First-principles data

Si₂N₂O with an amorphous structure, reaction Si-O + CH3OH → Si-OCH3 + H-O of one molecule with one Si-O bond, at one 1.64 Å bond picked as typical, with the attacked Si bonded to 1 O and 3 N, and the leaving O to 2 Si at an angle of 114° to the bond, at the transition state | r2SCAN+rVV10 (remark: a learned potential made the glass; the attacked bond doesn't fully break; a higher saddle may lie on the way) | imaginary-mode wavenumber with the rest of the host held rigid: 404 cm^-1 | d(Si–O) between the attacked and leaving atoms: 2.04 Å | d(Si–O) between the attacked atom and the O from the molecule: 1.80 Å | r(O_mol···H_transferred): 1.37 Å | distance of the transferred hydrogen atom from the leaving oxygen atom: 1.06 Å
MgSiO₃ with an amorphous structure, reaction Si-O + H2 → Si-H + H-O of one molecule with one Si-O bond, at one 1.56 Å bond picked for a low transition state, with the attacked Si bonded to 4 O, and the leaving O to 1 Si and 1 Mg at an angle of 144° to the bond, at the transition state | r2SCAN+rVV10 (remark: a learned potential made the glass; the attacked bond doesn't fully break) | imaginary-mode wavenumber with the rest of the host held rigid: 538 cm^-1 | d(Si–O) between the attacked and leaving atoms: 1.66 Å | Si···H separation of the attacked centre and the guest molecule's attacking atom: 2.06 Å | interatomic distance between the reacting molecule's attacking H and the migrating H: 1.34 Å | distance of the transferred hydrogen atom from the leaving oxygen atom: 1.05 Å
hydrogenated amorphous silicon carbon nitride (SiCN:H) with 21 at.% H (model composition Si₄₆N₃₂C₂₆H₂₈), reaction Si-H + H2 → Si-H + H2 of one molecule with one Si-H bond, at one 1.49 Å bond picked for a low transition state, with the attacked Si bonded to 1 H, 1 N and 2 C, and the leaving H to 1 Si, at the transition state | r2SCAN+rVV10 (remark: the glass is a bond-switching model; other bonds change too) | imaginary-mode wavenumber with the rest of the host held rigid: 619 cm^-1 | d(Si–H) between the attacked and leaving atoms: 2.12 Å | Si···H separation of the attacked centre and the guest molecule's attacking atom: 1.86 Å | interatomic distance between the reacting molecule's attacking H and the migrating H: 0.84 Å | distance between the leaving H and the transferred H: 1.36 Å
GeO₂ with an amorphous structure, reaction Ge-O + NH3 → Ge-NH2 + H-O of one molecule with one Ge-O bond, at one 1.77 Å bond picked for a low transition state, with the attacked Ge bonded to 4 O, and the leaving O to 2 Ge at an angle of 114° to the bond, at the transition state | r2SCAN+rVV10 (remark: a learned potential made the glass) | imaginary-mode wavenumber with the rest of the host held rigid: 92 cm^-1 | d(Ge–O) between the attacked and leaving atoms: 2.59 Å | d(Ge–N) between the attacked atom and the N from the molecule: 1.90 Å | r(N_mol···H_transferred): 1.09 Å | distance of the transferred hydrogen atom from the leaving oxygen atom: 1.51 Å
porous OSG (SiCOH) with CH3/Si = 2/3 (Si₂₇C₁₈O₄₅H₅₄ cell), reaction Si-CH3 + CH3OH → Si-OCH3 + CH4 of one molecule with one Si-CH3 bond, at one 1.83 Å bond picked as typical, with the attacked Si bonded to 3 O and 1 C, and the leaving C to 3 H and 1 Si at angles of 110°, 110° and 112° to the bond, at the transition state | r2SCAN+rVV10 (remark: the glass is a bond-switching model) | imaginary-mode wavenumber with the rest of the host held rigid: 1080 cm^-1 | d(Si–C) between the attacked and leaving atoms: 2.19 Å | d(Si–O) between the attacked atom and the O from the molecule: 1.81 Å | r(O_mol···H_transferred): 1.22 Å | distance of the transferred hydrogen atom from the leaving carbon atom: 1.35 Å
amorphous SiO_x (x = 1.75) in a supercell of composition Si₄₀O₇₀, reaction Si-Si + HBr → Si-Br + H-Si of one molecule with one Si-Si bond, at one 2.37 Å bond picked for a low transition state, with the attacked Si bonded to 3 O and 1 Si, and the leaving Si to 3 O and 1 Si at angles of 107°, 110° and 112° to the bond, at the transition state | r2SCAN+rVV10 (remark: the glass is a bond-switching model; other bonds change too) | imaginary-mode wavenumber with the rest of the host held rigid: 625 cm^-1 | distance d between the Si at the site of attack and the leaving Si: 2.68 Å | d(Si–Br) between the attacked atom and the Br from the molecule: 2.94 Å | r(Br_mol···H_transferred): 1.83 Å | distance of the transferred hydrogen atom from the leaving silicon atom: 1.86 Å
Na₂Si₂O₅ with an amorphous structure, reaction Na-O + NH3 → Na-NH2 + H-O of one molecule with one Na-O bond, at one 2.33 Å bond picked as typical, with the attacked Na bonded to 5 O, and the leaving O to 1 Si and 3 Na at angles of 94°, 101° and 113° to the bond, at the transition state | r2SCAN+rVV10 (remark: a learned potential made the glass; other bonds change too; the attacked bond doesn't fully break) | imaginary-mode wavenumber with the rest of the host held rigid: 269 cm^-1 | d(Na–O) between the attacked and leaving atoms: 2.55 Å | d(Na–N) between the attacked atom and the N from the molecule: 2.25 Å | r(N_mol···H_transferred): 2.57 Å | distance of the transferred hydrogen atom from the leaving oxygen atom: 0.98 Å
amorphous SnO2, reaction Sn-O + NH3 → Sn-NH2 + H-O of one molecule with one Sn-O bond, at one 2.07 Å bond picked as typical, with the attacked Sn bonded to 5 O, and the leaving O to 3 Sn at angles of 113° and 128° to the bond, at the transition state | r2SCAN+rVV10 (remark: a learned potential made the glass; other bonds change too; the attacked bond doesn't fully break) | imaginary-mode wavenumber with the rest of the host held rigid: 259 cm^-1 | d(Sn–O) between the attacked and leaving atoms: 2.03 Å | d(Sn–N) between the attacked atom and the N from the molecule: 2.77 Å | r(N_mol···H_transferred): 1.56 Å | distance of the transferred hydrogen atom from the leaving oxygen atom: 1.04 Å
TiSi₂O₆ with an amorphous structure, reaction Si-O + H2O → Si-OH + H-O of one molecule with one Si-O bond, at one 1.61 Å bond picked as typical, with the attacked Si bonded to 4 O, and the leaving O to 2 Si at an angle of 155° to the bond, at the transition state | r2SCAN+rVV10 (remark: a learned potential made the glass; other bonds change too) | imaginary-mode wavenumber with the rest of the host held rigid: 366 cm^-1 | d(Si–O) between the attacked and leaving atoms: 1.81 Å | d(Si–O) between the attacked atom and the O from the molecule: 2.02 Å | r(O_mol···H_transferred): 1.39 Å | distance of the transferred hydrogen atom from the leaving oxygen atom: 1.09 Å
amorphous sp²-bonded BN, reaction B-N + H2S → B-SH + H-N of one molecule with one B-N bond, at one 1.46 Å bond picked as typical, with the attacked B bonded to 3 N, and the leaving N to 3 B at angles of 121° and 129° to the bond, at the transition state | r2SCAN+rVV10 (remark: the glass is a bond-switching model) | imaginary-mode wavenumber with the rest of the host held rigid: 1241 cm^-1 | d(B–N) between the attacked and leaving atoms: 1.62 Å | d(B–S) between the attacked atom and the S from the molecule: 2.05 Å | r(S_mol···H_transferred): 1.61 Å | distance of the transferred hydrogen atom from the leaving nitrogen atom: 1.39 Å
a-SiC:H with 42 at.% H (modeled as Si₄₀C₄₄H₆₀), reaction Si-H + HBr → Si-Br + H2 of one molecule with one Si-H bond, at one 1.48 Å bond picked as typical, with the attacked Si bonded to 1 H and 3 C, and the leaving H to 1 Si, at the transition state | r2SCAN+rVV10 (remark: the glass is a bond-switching model) | imaginary-mode wavenumber with the rest of the host held rigid: 251 cm^-1 | d(Si–H) between the attacked and leaving atoms: 1.76 Å | d(Si–Br) between the attacked atom and the Br from the molecule: 3.08 Å | r(Br_mol···H_transferred): 1.98 Å | distance between the leaving H and the transferred H: 0.81 Å
Zr₂Al₂O₇ with an amorphous structure, reaction Zr-O + H2 → Zr-H + H-O of one molecule with one Zr-O bond, at one 2.23 Å bond picked for a low transition state, with the attacked Zr bonded to 7 O, and the leaving O to 3 Zr at angles of 87° and 146° to the bond, at the transition state | r2SCAN+rVV10 (remark: a learned potential made the glass; other bonds change too) | imaginary-mode wavenumber with the rest of the host held rigid: 514 cm^-1 | d(Zr–O) between the attacked and leaving atoms: 3.02 Å | Zr···H separation of the attacked centre and the guest molecule's attacking atom: 1.99 Å | interatomic distance between the reacting molecule's attacking H and the migrating H: 1.00 Å | distance of the transferred hydrogen atom from the leaving oxygen atom: 1.21 Å